DFT results

formula & space group & case & functional & WF [eV] \\
\hline
Cs2WBr6 (cesium hexabromotungstate(IV)) & Fm-3m & (111) slab, d_slab = 18.3 Å & LDA+SOC & 4.35 \\